Relaxed structures from a DFT study of a Si vacancy near the interface of HfO2/SiO2 on Si(001)

They can include metastable forms and reference structures, such as a clean host or a free molecule. Learned potentials proposed many of the starting structures, and made any amorphous part.

A periodic cell (H4Hf33O130Si121, charge -2), relaxed in r2SCAN:
288
Lattice="10.8885 0 0 0 10.8885 0 1.0762 -0.3654 37.9438" pbc="T T T"
O 2.815 2.775 0.101
O 8.276 8.15 0.154
Si 3.994 3.898 0.306
Si 9.422 9.303 0.282
Si 1.563 1.776 0.439
Si 1.955 7.1 0.413
Si 7.159 7.018 0.513
Si 4.048 9.441 0.454
Si 7.464 1.842 0.608
Si 9.129 3.626 0.637
Si 0.182 8.183 1.585
Si 2.79 0.114 1.664
Si 8.442 0.054 1.732
Si 5.624 2.832 1.686
Si 2.989 5.51 1.742
Si 8.252 5.437 1.829
Si 5.586 8.239 1.76
Si 0.068 2.812 1.862
Si 4.219 1.465 3.043
Si 1.493 9.567 3.026
Si 1.513 4.208 3.097
Si 9.704 6.846 3.058
Si 6.985 9.621 3.073
Si 9.749 1.336 3.205
Si 6.869 4.161 3.203
Si 4.304 6.846 3.162
Si 5.587 0.083 4.409
Si 2.875 8.229 4.427
Si 8.298 8.206 4.448
Si 0.219 -0.01 4.51
Si 8.309 2.751 4.457
Si 2.891 2.852 4.464
Si 0.162 5.534 4.467
Si 5.591 5.524 4.603
Si 1.566 1.422 5.804
Si 6.933 1.43 5.811
Si 9.671 4.141 5.807
Si 1.526 6.864 5.813
Si 9.685 9.545 5.807
Si 4.271 9.588 5.793
Si 6.91 6.921 5.944
Si 4.169 4.245 5.952
Si 8.323 0.038 7.121
Si 11.064 2.765 7.143
Si 2.907 0.043 7.155
Si 5.587 2.806 7.175
Si 8.323 5.505 7.202
Si 11.069 8.213 7.155
Si 2.888 5.725 7.364
Si 5.426 8.213 7.351
Si 9.726 1.348 8.475
Si 4.308 1.377 8.527
Si 1.552 4.14 8.475
Si 9.755 6.819 8.542
Si 1.767 9.336 8.468
Si 7.004 9.558 8.486
Si 6.883 4.203 8.559
Si 3.64 7.471 9.178
Si 11.157 10.766 9.749
Si 8.322 2.732 9.845
Si 2.957 2.794 9.826
Si 5.694 0.006 9.88
Si 11.121 5.442 9.898
Si 5.44 5.652 9.891
Si 8.358 8.174 9.864
Si 1.607 1.305 11.021
Si 1.83 6.799 10.991
Si 4.38 9.279 10.964
Si 9.718 4.05 11.176
Si 7.01 6.774 11.222
Si 9.779 9.492 11.217
Si 7.058 1.327 11.267
Si 4.356 4.087 11.273
Si 3.028 -0.094 12.239
Si 11.109 2.593 12.388
Si 0.366 8.09 12.424
Si 5.706 2.678 12.632
Si 8.38 5.415 12.555
Si 2.977 5.472 12.578
Si 5.726 8.176 12.595
Si 8.389 -0.083 12.655
Si 1.558 3.987 13.687
Si 1.714 9.543 13.686
Si 4.289 1.202 13.808
Si 9.822 6.787 13.849
Si 9.825 1.29 13.896
Si 7.039 4.074 14.004
Si 4.297 6.884 14.001
Si 7.052 9.456 14.128
Si 2.66 2.432 14.996
Si 10.965 5.136 15.031
Si 0.6 0.128 15.107
Si 8.764 2.937 15.156
Si 3.328 8.73 15.18
Si 5.131 10.365 15.194
Si 5.907 5.75 15.261
Si 8.311 7.815 15.394
O 1.612 1.321 15.604
O 9.861 4.062 15.688
O 7.144 6.716 15.734
H 0.862 5.758 16.126
O 3.124 3.232 16.36
O 8.223 2.158 16.508
O 11.234 10.196 16.528
H 5.36 -0.04 16.591
O 5.175 5.408 16.698
O 2.547 8.629 16.678
O 8.964 8.055 16.92
Si 1.326 9.328 17.493
Si 2.644 3.336 17.891
O 6.531 3.546 17.91
Si 7.907 2.699 17.984
O 10.078 5.885 18.003
O 1.12 3.938 18.054
Si 5.352 4.636 18.082
Si 9.836 7.481 18.154
O 11.274 8.218 18.222
O 9.271 3.437 18.516
O 2.718 1.876 18.571
O 3.867 4.177 18.588
Si 10.555 4.457 18.61
O 1.974 10.234 18.689
O 7.491 1.495 18.969
O 5.948 5.559 19.291
Si 2.083 0.738 19.496
O 9.055 7.729 19.61
O 0.584 1.27 19.883
O 6.686 10.073 19.99
O 10.772 4.7 20.201
Si 7.554 0.549 20.251
O 9.144 0.246 20.474
Si 6.389 5.173 20.793
O 2.933 0.573 20.87
Si 10.417 1.03 21.05
O 7.84 4.535 21.095
Si 9.22 7.978 21.199
Hf 6.012 8.787 21.292
O 5.292 4.144 21.447
O 6.374 6.644 21.51
O 7.083 1.218 21.643
O 10.364 8.954 21.615
O 3.264 5.758 21.672
Hf 9.747 4.465 21.789
O 10.05 2.411 21.905
O 4.158 8.234 21.899
O 7.866 8.542 22.028
O 9.347 6.571 22.07
O 2.848 3.148 22.171
Si 3.896 4.362 22.194
O 1.559 7.696 22.16
O 11.085 0.286 22.336
Si 3.023 7.185 22.376
O 5.428 10.258 22.573
Hf 3.137 1.037 22.769
O 11.296 4.813 23.147
Hf 0.703 9.238 23.129
Hf 7.592 6.619 23.309
O 2.601 9.957 23.294
Hf 6.583 0.852 23.522
O 4.899 1.946 23.569
O 1.598 1.822 23.747
O 6.473 5.003 23.829
Hf 10.442 1.549 23.948
O 3.848 4.594 23.856
O 8.415 1.982 24.01
O 8.864 4.866 23.957
O 5.891 7.608 24.041
O 3.353 7.204 24.053
Hf 4.454 9.19 24.118
Hf 1.849 3.834 24.178
Hf 10.429 6.038 24.727
O 11.464 7.836 24.666
O 10.636 10.613 24.735
O 8.723 7.452 24.777
O 6.219 10.155 24.897
Hf 7.511 3.61 25.015
Hf 5.045 5.926 24.989
O 3.715 0.345 25.068
O 10.999 3.075 25.263
O 6.579 1.68 25.538
O 1.378 5.487 25.468
Hf 4.539 2.202 25.709
O 2.718 3.02 25.909
O 5.591 4.016 25.942
Hf 2.159 7.324 26.015
O 3.715 8.779 26.027
O 6.693 6.29 26.334
O 3.76 6.029 26.512
O 8.602 9.78 26.52
O 9.788 6.011 26.606
Hf 6.822 -0.225 26.756
Hf 8.299 7.595 26.775
Hf 10.523 10.432 26.794
O 1.454 0.785 26.855
O 7.995 3.772 26.911
O 1.283 9.133 26.871
Hf 3.022 10.483 26.903
O 9.92 1.462 27.046
Hf 0.938 2.725 27.166
O 4.689 0.912 27.354
O 6.483 8.847 27.564
Hf 6.508 4.931 27.899
O 9.974 7.962 28.014
O 1.948 6.92 28.073
O 7.259 1.154 28.194
O 10.387 3.931 28.203
O 2.234 3.808 28.325
Hf 8.874 2.512 28.388
O 4.9 3.701 28.473
Hf 3.382 5.484 28.506
O 8.023 6.192 28.549
Hf 9.955 5.872 28.755
O 5.223 6.415 28.855
O 2.772 9.74 28.874
O 10.616 10.348 28.877
Hf 0.832 8.528 28.985
Hf 5.589 1.899 29.217
O 0.914 1.885 29.35
O 7.296 3.489 29.409
Hf 5.75 8.358 29.396
O 5.403 10.525 29.678
O 3.713 1.536 29.893
O 11.066 6.954 30.11
Hf 2.34 2.995 30.213
O 9.273 1.9 30.277
O 2.888 5.135 30.386
O 7.366 8.237 30.371
Hf 3.594 10.394 30.534
Hf 10.888 0.507 30.594
O 9.531 4.69 30.737
O 4.392 8.504 30.893
O 0.908 9.381 30.891
O 5.833 2.533 31.243
Hf 7.918 3.272 31.409
O 1.929 0.883 31.604
O 1.037 3.709 31.664
Si 7.7 8.422 31.944
Si 10.561 4.529 31.967
O 3.486 3.405 32.073
O 7.052 4.954 32.074
O 9.161 7.853 32.184
Hf 11.154 7.895 32.164
O 9.867 0.117 32.283
O 2.382 7.237 32.261
O 7.459 9.968 32.327
Si 4.816 2.625 32.525
Hf 2.502 5.209 32.484
O 7.791 1.721 32.613
O 11.224 5.84 32.624
O 3.185 9.863 32.7
O 6.487 7.61 32.755
Si 8.395 0.27 32.941
O 4.242 1.134 32.867
O 4.706 5.97 32.943
Si 2.724 0.502 33.002
Hf 4.038 7.979 32.977
O 9.728 3.625 33.062
Si 6.357 5.958 33.102
O 5.418 3.342 33.854
O 11.154 8.759 33.933
O 1.895 0.809 34.312
O 2.428 5.241 34.433
O 7.161 5.858 34.509
O 8.238 0.105 34.559
Si 9.951 3.471 34.741
O 3.391 7.651 34.815
O 11.478 2.912 35.053
O 8.743 2.547 35.234
O 9.222 7.498 35.223
O 3.454 2.568 35.3
O 9.609 4.952 35.27
Si 5.081 2.829 35.397
Si 10.714 8.176 35.378
O 6.163 1.594 35.51
Si 1.925 1.983 35.456
Si 8.453 6.094 35.494
Si 2.415 6.492 35.468
Si 7.777 1.278 35.583
O 11.787 7.009 35.696
O 5.406 3.84 36.623
O 10.777 9.252 36.609
O 1.833 1.296 36.908
O 2.832 5.945 36.927
O 7.828 6.029 36.98
O 8.124 0.84 37.077
H 10.652 3.664 37.226
H 5.761 9.639 37.172
O 4.021 7.959 37.899

A periodic cell (H4Hf33O130Si121, charge -1, net moment 1 μB), relaxed in r2SCAN:
288
Lattice="10.8885 0 0 0 10.8885 0 1.0762 -0.3654 37.9438" pbc="T T T"
O 2.826 2.772 0.127
O 8.283 8.148 0.179
Si 4.006 3.896 0.302
Si 9.432 9.299 0.278
Si 1.569 1.774 0.438
Si 1.963 7.097 0.407
Si 7.169 7.009 0.511
Si 4.058 9.444 0.461
Si 7.474 1.84 0.603
Si 9.14 3.626 0.642
Si 0.191 8.178 1.585
Si 8.451 0.05 1.727
Si 2.799 0.117 1.674
Si 5.635 2.832 1.687
Si 3.002 5.509 1.737
Si 8.261 5.432 1.839
Si 5.593 8.229 1.758
Si 0.078 2.809 1.867
Si 4.233 1.468 3.05
Si 1.504 9.559 3.028
Si 1.533 4.205 3.094
Si 9.719 6.84 3.063
Si 6.994 9.609 3.064
Si 9.755 1.331 3.199
Si 6.872 4.159 3.209
Si 4.311 6.842 3.162
Si 5.596 0.067 4.399
Si 8.315 2.744 4.449
Si 2.886 8.222 4.433
Si 8.3 8.193 4.444
Si 0.225 -0.015 4.5
Si 2.909 2.863 4.476
Si 0.188 5.527 4.467
Si 5.594 5.525 4.609
Si 1.572 1.42 5.789
Si 6.941 1.41 5.791
Si 9.692 4.129 5.787
Si 1.55 6.856 5.832
Si 9.682 9.542 5.789
Si 4.289 9.569 5.798
Si 4.183 4.264 5.985
Si 6.908 6.916 5.954
Si 8.332 0.032 7.112
Si 2.927 0.052 7.129
Si 11.067 2.749 7.132
Si 11.042 8.188 7.13
Si 5.596 2.777 7.154
Si 8.344 5.487 7.174
Si 2.876 5.719 7.438
Si 5.44 8.215 7.385
Si 1.666 9.421 8.421
Si 9.752 1.317 8.461
Si 4.309 1.373 8.52
Si 1.537 4.115 8.482
Si 7.007 4.071 8.506
Si 9.745 6.803 8.533
Si 7.019 9.558 8.477
Si 3.269 7.794 9.27
Si 2.945 2.771 9.819
Si 11.131 10.777 9.785
Si 5.699 0.008 9.859
Si 8.375 2.661 9.851
Si 5.67 5.395 9.902
Si 11.091 5.418 9.886
Si 8.362 8.172 9.851
Si 1.593 1.313 11.039
Si 1.747 6.798 11.008
Si 4.357 9.333 10.969
Si 9.702 4.041 11.191
Si 7.017 6.778 11.205
Si 9.753 9.486 11.229
Si 7.046 1.316 11.274
Si 4.338 4.051 11.265
Si 3.007 -0.074 12.268
Si 11.095 2.597 12.406
Si 2.982 5.487 12.544
Si 11.218 8.102 12.456
Si 5.697 2.667 12.647
Si 8.362 5.412 12.566
Si 5.685 8.149 12.565
Si 8.367 -0.089 12.662
Si 1.567 3.998 13.669
Si 1.702 9.544 13.698
Si 4.288 1.196 13.835
Si 9.807 1.279 13.9
Si 9.809 6.775 13.861
Si 7.025 4.069 14.015
Si 4.279 6.877 14
Si 7.026 9.431 14.104
Si 2.657 2.446 15.001
Si 10.972 5.131 15.032
Si 0.587 0.132 15.114
Si 8.758 2.927 15.165
Si 3.311 8.723 15.19
Si 5.125 10.343 15.2
Si 5.885 5.739 15.271
Si 8.296 7.804 15.398
O 1.587 1.344 15.577
O 9.87 4.047 15.662
O 7.126 6.709 15.718
H 0.867 5.755 16.124
O 3.106 3.247 16.358
O 8.221 2.151 16.511
O 11.234 10.205 16.53
H 5.384 -0.077 16.595
O 5.145 5.418 16.699
O 2.53 8.621 16.675
O 8.949 8.055 16.909
Si 1.317 9.33 17.505
Si 2.631 3.338 17.899
O 6.533 3.568 17.863
Si 7.898 2.707 17.989
O 10.067 5.887 17.982
O 1.111 3.948 18.051
Si 5.345 4.641 18.086
Si 9.818 7.481 18.157
O 11.256 8.22 18.21
O 9.267 3.443 18.501
O 2.702 1.867 18.55
O 3.864 4.17 18.587
Si 10.546 4.468 18.618
O 1.974 10.234 18.687
O 7.456 1.52 18.976
O 5.947 5.558 19.286
Si 2.08 0.739 19.503
O 9.037 7.73 19.601
O 0.581 1.269 19.881
O 6.673 10.083 19.984
O 10.762 4.719 20.2
Si 7.541 0.558 20.252
O 9.136 0.261 20.443
Si 6.391 5.182 20.795
O 2.936 0.579 20.867
Si 10.405 1.036 21.046
O 7.841 4.537 21.08
Si 9.215 7.987 21.194
Hf 6.007 8.802 21.302
O 5.293 4.153 21.443
O 6.38 6.657 21.501
O 7.086 1.219 21.649
O 10.374 8.955 21.583
O 3.265 5.763 21.667
Hf 9.741 4.472 21.798
O 10.044 2.42 21.893
O 4.154 8.24 21.885
O 7.869 8.561 22.025
O 9.338 6.58 22.061
O 2.854 3.151 22.168
Si 3.897 4.369 22.195
O 1.557 7.699 22.155
O 11.057 0.286 22.333
Si 3.022 7.191 22.372
O 5.412 10.275 22.576
Hf 3.145 1.042 22.774
O 11.296 4.819 23.142
Hf 0.697 9.24 23.12
Hf 7.591 6.634 23.312
O 2.591 9.963 23.287
Hf 6.583 0.858 23.532
O 4.903 1.958 23.575
O 1.595 1.823 23.734
O 6.475 5.016 23.824
Hf 10.44 1.551 23.949
O 3.846 4.603 23.854
O 8.865 4.873 23.947
O 8.414 1.991 24.007
O 3.354 7.213 24.048
O 5.889 7.621 24.032
Hf 4.447 9.2 24.122
Hf 1.848 3.837 24.175
Hf 10.43 6.042 24.729
O 11.463 7.839 24.66
O 10.637 10.617 24.734
O 8.726 7.458 24.777
O 6.219 10.159 24.897
Hf 7.51 3.618 25.014
Hf 5.045 5.935 24.987
O 3.715 0.348 25.061
O 11.001 3.079 25.259
O 6.582 1.686 25.542
O 1.38 5.491 25.465
Hf 4.541 2.209 25.713
O 2.717 3.022 25.904
O 5.59 4.023 25.935
Hf 2.157 7.328 26.013
O 3.715 8.784 26.027
O 6.694 6.293 26.33
O 3.76 6.035 26.51
O 8.603 9.784 26.52
O 9.789 6.013 26.605
Hf 6.821 -0.224 26.759
Hf 8.3 7.599 26.777
Hf 10.523 10.437 26.792
O 1.455 0.789 26.855
O 7.995 3.775 26.909
O 1.282 9.135 26.869
Hf 3.021 10.487 26.903
O 9.922 1.468 27.044
Hf 0.938 2.729 27.163
O 4.689 0.911 27.352
O 6.489 8.844 27.565
Hf 6.508 4.934 27.897
O 9.974 7.963 28.016
O 1.944 6.92 28.071
O 7.26 1.155 28.194
O 10.387 3.933 28.204
O 2.237 3.808 28.323
Hf 8.874 2.514 28.386
O 4.902 3.697 28.466
Hf 3.38 5.487 28.502
O 8.024 6.193 28.548
Hf 9.955 5.875 28.755
O 5.222 6.414 28.853
O 2.772 9.74 28.871
O 10.617 10.351 28.877
Hf 0.833 8.531 28.982
Hf 5.591 1.9 29.215
O 0.916 1.888 29.352
O 7.296 3.492 29.409
Hf 5.756 8.357 29.396
O 5.402 10.52 29.673
O 3.717 1.535 29.898
O 11.065 6.958 30.113
Hf 2.344 2.996 30.212
O 9.273 1.9 30.277
O 2.892 5.137 30.385
O 7.37 8.237 30.376
Hf 3.595 10.391 30.53
Hf 10.89 0.509 30.593
O 9.534 4.689 30.743
O 4.396 8.502 30.895
O 0.915 9.384 30.89
O 5.84 2.53 31.245
Hf 7.921 3.271 31.406
O 1.932 0.884 31.608
O 1.045 3.711 31.665
Si 7.704 8.426 31.947
Si 10.567 4.53 31.968
O 3.493 3.408 32.074
O 7.06 4.952 32.083
O 9.165 7.859 32.194
Hf 11.158 7.896 32.157
O 9.872 0.118 32.285
O 2.387 7.238 32.264
O 7.46 9.972 32.331
Si 4.821 2.625 32.524
Hf 2.508 5.21 32.479
O 7.799 1.727 32.625
O 11.229 5.841 32.627
O 3.192 9.864 32.703
O 6.493 7.612 32.761
Si 8.401 0.272 32.941
O 4.245 1.139 32.88
O 4.712 5.971 32.948
Si 2.73 0.503 33.003
Hf 4.045 7.98 32.972
O 9.742 3.623 33.069
Si 6.363 5.959 33.105
O 5.423 3.342 33.857
O 11.166 8.752 33.937
O 1.904 0.808 34.318
O 2.433 5.238 34.435
O 7.167 5.859 34.517
O 8.248 0.104 34.563
Si 9.962 3.47 34.74
O 3.4 7.652 34.82
O 11.486 2.911 35.072
O 8.757 2.547 35.25
O 9.232 7.495 35.24
O 3.463 2.566 35.32
O 9.619 4.949 35.28
Si 5.09 2.827 35.393
Si 10.727 8.17 35.377
O 6.174 1.596 35.52
Si 1.934 1.981 35.458
Si 8.463 6.089 35.492
Si 2.426 6.492 35.462
Si 7.788 1.279 35.58
O 11.799 7.008 35.714
O 5.414 3.836 36.628
O 10.785 9.246 36.615
O 1.842 1.294 36.916
O 2.849 5.945 36.927
O 7.842 6.019 36.986
O 8.128 0.839 37.081
H 10.671 3.681 37.242
H 5.773 9.646 37.184
O 4.023 7.968 37.919

A periodic cell (H4Hf33O130Si121, charge -1, net moment 1 μB), relaxed in r2SCAN:
288
Lattice="10.8885 0 0 0 10.8885 0 1.0762 -0.3654 37.9438" pbc="T T T"
O 2.901 2.779 0.122
O 8.359 8.159 0.181
Si 4.076 3.91 0.294
Si 9.505 9.312 0.276
Si 1.642 1.79 0.448
Si 2.052 7.118 0.399
Si 7.266 7.006 0.53
Si 4.144 9.46 0.463
Si 7.555 1.852 0.589
Si 9.234 3.636 0.638
Si 0.287 8.203 1.569
Si 2.876 0.135 1.681
Si 8.529 0.068 1.722
Si 5.718 2.842 1.668
Si 3.073 5.519 1.733
Si 5.674 8.229 1.751
Si 0.162 2.832 1.889
Si 8.399 5.445 1.861
Si 1.563 9.59 3.027
Si 7.074 9.614 3.042
Si 4.313 1.497 3.052
Si 1.622 4.228 3.123
Si 9.897 6.849 3.08
Si 9.83 1.343 3.202
Si 6.978 4.15 3.18
Si 4.383 6.85 3.151
Si 5.667 0.071 4.38
Si 2.944 8.241 4.408
Si 8.441 8.21 4.372
Si 0.295 0.013 4.524
Si 8.407 2.755 4.463
Si 2.998 2.896 4.511
Si 5.691 5.51 4.555
Si 0.374 5.572 4.575
Si 1.644 1.45 5.819
Si 7.019 1.389 5.769
Si 9.802 4.145 5.798
Si 7.074 6.905 5.801
Si 9.756 9.54 5.788
Si 4.341 9.57 5.753
Si 4.303 4.312 6.006
Si 1.803 6.904 5.983
Si 2.961 0.02 7.141
Si 8.341 -0.015 7.123
Si 5.645 2.734 7.127
Si 8.385 5.47 7.144
Si 5.474 8.017 7.135
Si 0.311 2.843 7.185
Si 0.204 8.169 7.151
Si 3.519 6.089 7.786
Si 9.73 1.391 8.433
Si 6.925 9.452 8.412
Si 4.301 1.382 8.512
Si 6.986 4.078 8.474
Si 1.742 4.306 8.477
Si 9.739 6.798 8.528
Si 1.55 9.529 8.472
Si 5.398 5.375 9.646
Si 2.867 7.949 9.635
Si 5.645 -0.05 9.812
Si 11.005 -0.042 9.803
Si 8.314 2.671 9.831
Si 2.9 2.762 9.819
Si 8.282 8.133 9.82
Si 11.069 5.392 9.87
Si 1.513 1.339 11.04
Si 4.269 9.374 11.028
Si 6.814 6.735 11.054
Si 6.974 1.297 11.234
Si 4.279 4.048 11.237
Si 9.638 4.042 11.168
Si 1.525 6.788 11.183
Si 9.636 9.492 11.21
Si 2.904 -0.042 12.294
Si 11.018 2.614 12.415
Si 8.205 5.408 12.467
Si 5.603 8.111 12.543
Si 11.039 8.138 12.537
Si 5.626 2.661 12.616
Si 2.916 5.469 12.559
Si 8.278 -0.086 12.655
Si 1.486 4.007 13.688
Si 1.605 9.555 13.715
Si 4.209 1.216 13.835
Si 9.622 6.759 13.831
Si 9.73 1.277 13.896
Si 6.946 4.067 13.985
Si 4.198 6.867 14.006
Si 6.936 9.415 14.082
Si 2.583 2.458 15.014
Si 10.851 5.153 14.997
Si 0.51 0.149 15.134
Si 8.675 2.931 15.146
Si 3.226 8.722 15.182
Si 5.04 10.34 15.177
Si 5.797 5.72 15.274
Si 8.185 7.79 15.408
O 1.513 1.359 15.593
O 9.785 4.05 15.65
O 7.01 6.71 15.75
H 0.711 5.842 16.076
O 3.058 3.251 16.365
O 8.132 2.163 16.492
O 11.163 10.221 16.55
H 5.322 -0.103 16.574
O 5.072 5.37 16.7
O 2.458 8.624 16.673
O 8.875 8.043 16.903
Si 1.25 9.332 17.51
Si 2.575 3.336 17.903
O 6.465 3.542 17.904
Si 7.842 2.696 17.986
O 1.054 3.95 18.029
O 9.999 5.881 17.986
Si 5.283 4.625 18.102
Si 9.751 7.476 18.152
O 11.188 8.216 18.201
O 2.646 1.861 18.544
O 9.217 3.431 18.483
O 3.8 4.164 18.609
Si 10.49 4.46 18.608
O 1.917 10.225 18.695
O 7.436 1.486 18.959
O 5.897 5.559 19.286
Si 2.036 0.733 19.505
O 8.983 7.733 19.602
O 11.43 1.267 19.888
O 6.645 10.07 19.988
O 10.723 4.7 20.189
Si 7.512 0.545 20.251
O 9.104 0.247 20.455
Si 6.372 5.179 20.788
O 2.903 0.574 20.863
Si 10.371 1.027 21.056
O 7.822 4.531 21.062
Si 9.191 7.983 21.194
Hf 5.99 8.791 21.309
O 5.281 4.147 21.443
O 6.37 6.651 21.499
O 7.054 1.218 21.642
O 10.363 8.94 21.574
O 3.252 5.756 21.668
Hf 9.717 4.464 21.798
O 10.018 2.413 21.902
O 4.136 8.233 21.886
O 7.853 8.56 22.037
O 9.317 6.573 22.055
O 2.844 3.143 22.169
Si 3.886 4.362 22.195
O 1.541 7.688 22.16
O 11.024 0.274 22.339
Si 3.008 7.182 22.375
O 5.39 10.272 22.577
Hf 3.135 1.032 22.769
O 11.283 4.808 23.137
Hf 0.681 9.231 23.119
Hf 7.58 6.631 23.316
O 2.574 9.956 23.287
Hf 6.569 0.851 23.53
O 4.89 1.952 23.577
O 1.583 1.811 23.728
O 6.465 5.009 23.822
O 3.836 4.598 23.854
O 8.854 4.866 23.946
Hf 10.428 1.541 23.957
O 8.402 1.98 24.008
O 3.343 7.207 24.05
O 5.877 7.615 24.031
Hf 4.433 9.195 24.126
Hf 1.837 3.826 24.169
Hf 10.424 6.033 24.726
O 11.454 7.832 24.662
O 10.634 10.608 24.741
O 8.722 7.452 24.776
O 6.215 10.15 24.895
Hf 7.5 3.61 25.013
Hf 5.038 5.926 24.986
O 3.711 0.334 25.061
O 10.998 3.071 25.261
O 6.573 1.677 25.541
O 1.375 5.483 25.458
Hf 4.534 2.2 25.713
O 2.711 3.013 25.899
O 5.583 4.014 25.935
Hf 2.151 7.318 26.012
O 3.712 8.772 26.03
O 6.695 6.283 26.327
O 3.755 6.026 26.51
O 8.603 9.779 26.52
O 9.79 6.007 26.605
Hf 6.819 -0.232 26.757
Hf 8.301 7.593 26.776
Hf 10.523 10.427 26.798
O 1.458 0.781 26.86
O 7.995 3.766 26.905
O 1.283 9.127 26.872
Hf 3.022 10.476 26.908
O 9.928 1.459 27.046
Hf 0.944 2.722 27.166
O 4.689 0.901 27.353
O 6.495 8.833 27.563
Hf 6.513 4.928 27.897
O 9.977 7.959 28.015
O 1.942 6.909 28.071
O 7.266 1.15 28.19
O 10.393 3.928 28.201
O 2.247 3.803 28.324
Hf 8.879 2.508 28.385
O 4.911 3.688 28.471
Hf 3.385 5.485 28.504
O 8.029 6.188 28.547
Hf 9.962 5.871 28.754
O 5.23 6.408 28.851
O 2.78 9.729 28.872
O 10.625 10.345 28.883
Hf 0.839 8.525 28.984
Hf 5.602 1.893 29.216
O 0.935 1.883 29.357
O 7.31 3.49 29.411
Hf 5.775 8.347 29.4
O 5.415 10.508 29.67
O 3.733 1.523 29.903
O 11.073 6.954 30.114
Hf 2.365 2.99 30.213
O 9.287 1.894 30.274
O 2.91 5.13 30.389
O 7.388 8.227 30.382
Hf 3.607 10.379 30.531
Hf 10.909 0.506 30.596
O 9.554 4.682 30.743
O 4.414 8.491 30.894
O 0.937 9.378 30.891
O 5.861 2.525 31.244
Hf 7.94 3.267 31.408
O 1.952 0.876 31.619
O 1.069 3.704 31.665
Si 10.591 4.523 31.966
Si 7.728 8.423 31.952
O 3.518 3.402 32.078
O 7.095 4.948 32.103
O 9.192 7.861 32.2
Hf 11.184 7.888 32.159
O 9.895 0.116 32.287
O 2.415 7.228 32.265
O 7.483 9.969 32.331
Si 4.846 2.618 32.527
Hf 2.531 5.202 32.485
O 7.82 1.724 32.626
O 11.254 5.834 32.626
O 3.219 9.857 32.702
O 6.523 7.608 32.773
Si 8.423 0.269 32.941
O 4.272 1.132 32.883
Si 2.757 0.495 33.009
O 4.748 5.965 32.965
Hf 4.075 7.972 32.971
O 9.775 3.612 33.068
Si 6.399 5.956 33.126
O 5.46 3.332 33.855
O 11.205 8.742 33.938
O 1.948 0.796 34.336
O 2.462 5.24 34.441
O 7.207 5.863 34.539
O 8.278 0.101 34.562
Si 10.004 3.464 34.738
O 3.43 7.659 34.818
O 11.528 2.901 35.07
O 8.797 2.547 35.25
O 3.505 2.568 35.324
O 9.669 4.945 35.272
O 9.274 7.494 35.253
Si 5.133 2.828 35.396
Si 10.77 8.17 35.383
O 6.217 1.597 35.535
Si 1.978 1.978 35.468
Si 8.514 6.083 35.505
Si 2.465 6.496 35.466
Si 7.831 1.277 35.584
O 11.839 7.008 35.731
O 5.467 3.85 36.617
O 10.841 9.259 36.61
O 1.895 1.307 36.935
O 2.913 5.96 36.925
O 7.928 5.997 37.013
O 8.197 0.835 37.077
H 10.779 3.692 37.242
H 5.855 9.681 37.194
O 4.125 7.976 37.902
